Calculated properties

When V3S3SeTe2 [Cm] is calculated with DFT (r2SCAN), the largest single-site spin moment (m_max) is 1.043 Bohr magnetons.
When CaMgPb [Pnma] is calculated with PET-OMAD-S (machine-learned potential), the Voigt–Reuss–Hill shear modulus is 25.97 GPa, the VRH-averaged elastic modulus E is 62.87 GPa, the Poisson's ratio (Voigt–Reuss–Hill average) is 0.211, the longitudinal wave velocity of the polycrystalline aggregate is 3.582 km s⁻¹, the transverse wave speed cT in a polycrystalline solid is 2.168 km s⁻¹ and the θD from the mean sound velocity is 237.2 K.
We ran DFT (r2SCAN) on ScNi3B2 [P6/mmm] and found that its N(E) within ~0.4 eV of EF is 0.538 states/eV per atom and its highest phonon frequency at q = 0 for the cell used in the calculation is 676.2 cm^-1.
We ran DFT (PBEsol) on CsCdTlCl6 [P312] (+0.75% biaxial strain in the (0001) plane) and found that its mean atomic volume is 34.1 Å3/atom.
When RbHI2 [I4/mcm] is calculated with RPA@r2SCAN, the ΔEf is -0.96 eV atom⁻¹.
When CsRbBr2F2 [I4mm] (at 2 GPa) is calculated with DFT (PBEsol), the mean atomic volume is 26.0 Å3/atom.
We ran DFT (PBEsol) on ordered Mg0.75Cd0.25S [R-3m] (lattice parameters set to Mg3ZnS4 values) (remark: without LO-TO splitting) and found that its highest phonon wavenumber at q = 0 (without LO–TO splitting) is 398 cm^-1.
When CaAsO2Cl [P21/m] is calculated with SevenNet-0 (machine-learned potential), the mean atomic volume is 18.6 Å3/atom.